Q: What does r2SCAN meta-GGA give for LiGaO2 [Pna21]?
A: The average volume of lithium atoms by Bader partitioning is 3.0 Å³, the average volume of gallium atoms by Bader partitioning is 8.7 Å³ and the average volume of oxygen atoms by Bader partitioning is 15.6 Å³.

Q: What does r2SCAN meta-GGA give for In2TiZr2 [C2/m]?
A: The enthalpy of formation is -0.28 eV/atom.

Task: estimate the r2SCAN meta-GGA result for InPdSc2 [P4/mmm].
Answer: In 5p electron count per atom (filled states) 2.7 and centre of gravity of the occupied In 5p states with respect to the Fermi energy -2.48 eV

Task: estimate the r2SCAN meta-GGA result for RhSbSe [Pmn21].
Answer: volume per atom 20.8 Å³ per atom

Task: estimate the r2SCAN meta-GGA result for TiAu [P4/mmm].
Answer: d(log moment)/d(log volume) 0.90 and incompressibility K 148 GPa

Q: What does r2SCAN meta-GGA give for Ba3B2N4 [P212121]?
A: The K_0 is 59 GPa.

Q: What does r2SCAN+U give for Mn3OF8 [Cc]?
A: The C11 is 72.4 GPa, the C12 is -6.9 GPa, the C13 is 32.3 GPa, the C22 is 78.6 GPa, the C23 is 41.8 GPa and the C33 is 122 GPa.

Task: estimate the r2SCAN+U result for CoCaBaF6 [P-31c].
Answer: Ba 5p electron count per atom (filled states) 5.9, barium 5p band centre (filled states only, valence band top at zero) -10.72 eV, Co 3d electron count per atom (filled states) 7.1, cobalt 3d band centre (filled states only, valence band top at zero) -2.07 eV, F 2p electron count per atom (filled states) 5.8 and fluorine 2p band centre (filled states only, valence band top at zero) -3.50 eV

Q: What does r2SCAN+rVV10 give for MnNiCuSe3 [P2_1/m]?
A: The enthalpy of formation is -0.41 eV/atom.

Task: estimate the r2SCAN meta-GGA result for Mo12CoSi3 [Pmmm].
Answer: enthalpy of formation -0.22 eV/atom

Task: estimate the r2SCAN meta-GGA result for CaZnS2O8 [C2/m].
Answer: splitting of the top two valence bands 0.07 eV

Q: What does r2SCAN+rVV10 give for BaZnS2 [Pnma]?
A: The bulk modulus divided by modulus of rigidity is 2.01, the speed of sound (longitudinal) is 4.53 km s⁻¹, the transverse wave speed c_T is 2.48 km s⁻¹, the Debye velocity is 2.76 km s⁻¹, the Debye temperature (Θ_D) is 283 K and the glass limit of κ_lat is 0.63 W/m-K.